First-principles data

crystal; system; functional; remark; result
ferroelectric Pca2_1 Hf₀.₅Zr₀.₅O₂(001) film sandwiched between O-terminated RuO₂(100) electrodes under short-circuit conditions; 8 cation planes thick, ordered alloy, rutile RuO2 strained to fit the film, abrupt single-domain model, polarization counted from cubic fluorite, with 1 O removed for each outermost cation at its top interface; RPBE on r2SCAN+rVV10 geometries; "not checked against measurements; an electrode reconstructed; sensitive to spin"; interface-averaged electron Schottky barrier in the up-polarized state minus that in the down-polarized state 0.88 eV
a shorted capacitor of wurtzite Al0.67Sc0.33N (0001) on Pt(111) and under Zr-ended ZrN(111); 8 cation planes thick, ordered alloy with zigzag chains of the rarer cation, fcc Pt and rock-salt ZrN strained to fit the film, abrupt single-domain model; LDA on r2SCAN+rVV10 geometries; "not checked against measurements; a band edge may be pinned at the Fermi level"; interface-averaged electron Schottky barrier in the up-polarized state minus that in the down-polarized state -0.55 eV
a shorted capacitor of polar (Pca21) Hf0.5Zr0.5O2 (111) between Rh(111) electrodes; 6 cation planes thick, ordered alloy, fcc Rh strained to fit the film, abrupt single-domain model, polarization counted from cubic fluorite, with 1/2 O removed for each outermost cation at its top interface; r2SCAN+rVV10; not checked against measurements; "interface-averaged electron Schottky barrier in the up-polarized state minus that in the down-polarized state -0.04 eV; Eup − E_down per unit area -0.05 J m-2; first-order offset voltage applied to the top electrode to make Pup and P_down equally stable 0.08 V"
short-circuited Pt(111)/Hf₀.₅Zr₀.₅O₂(111)/Pt(111) capacitor with the film in the ferroelectric Pca2_1 phase; 6 cation planes thick, ordered alloy, fcc Pt strained to fit the film, abrupt single-domain model, polarization counted from cubic fluorite, with W in place of all the outermost cations and 1 O added for each outermost cation at its top interface; TASK on r2SCAN+rVV10 geometries; "not checked against measurements; an electrode reconstructed; sensitive to spin"; interface-averaged electron Schottky barrier in the up-polarized state minus that in the down-polarized state -0.23 eV
Pt(001)/P4mm-PbTiO₃(001)/Pt(001) junction in short circuit; 17 cation planes thick, ending in PbO, fcc Pt strained to fit the film, abrupt single-domain model, with Ba in place of all the outermost cations at its top interface; LDA on r2SCAN+rVV10 geometries; "not checked against measurements; carriers spilled into the film in r2SCAN+rVV10, so barriers and fields reflect a pinned band edge, not the interface"; interface-averaged electron Schottky barrier in the up-polarized state minus that in the down-polarized state -0.58 eV
wurtzite Al₀.₆₇Sc₀.₃₃N(0001) sandwiched between short-circuited Ru(0001) electrodes; 8 cation planes thick, ordered alloy with zigzag chains of the rarer cation, hcp Ru strained to fit the film, abrupt single-domain model, with 2/3 N added for each outermost cation at its top interface; TASK on r2SCAN+rVV10 geometries; not checked against measurements; interface-averaged electron Schottky barrier in the up-polarized state minus that in the down-polarized state -0.29 eV
wurtzite-phase Al₀.₆₇Sc₀.₃₃N(0001) layer between two molybdenum (110) contacts held at the same potential; 8 cation planes thick, ordered alloy with zigzag chains of the rarer cation, bcc Mo strained to fit the film, abrupt single-domain model, with 1 N removed and 1 O added for each outermost cation at its top interface; LDA on r2SCAN+rVV10 geometries; not checked against measurements; "interface-averaged electron Schottky barrier in the up-polarized state minus that in the down-polarized state -0.32 eV; Eup − E_down per unit area -0.95 J m-2"
shorted W(110)/w-Al₀.₆₇Sc₀.₃₃N(0001)/Al(111) stack, listed bottom/film/top; 8 cation planes thick, ordered alloy with zigzag chains of the rarer cation, bcc W and fcc Al strained to fit the film, abrupt single-domain model; LDA on r2SCAN+rVV10 geometries; "not checked against measurements; an electrode reconstructed"; "interface-averaged electron Schottky barrier in the up-polarized state minus that in the down-polarized state -0.23 eV; Eup − E_down per unit area 0.22 J m-2"